Computed values

Si(100)-(2×1):H with H–Si–Si–H dimers, Cl atom (in AlCl2; bonded to Al; one of 2 alike) of the adsorbed product of the step Si-H* + AlCl3 → Si-AlCl2* + HCl, coverage 0.85 per nm²
functional: PBEsol ΔSCF on r2SCAN+rVV10 geometries
remark: its lab check passed, but had no case like this; the product may have lower forms
Cl 2p3/2 binding energy (referenced to the vacuum level of the adsorbate-free surface, calibrated to one measured line): 204.20 eV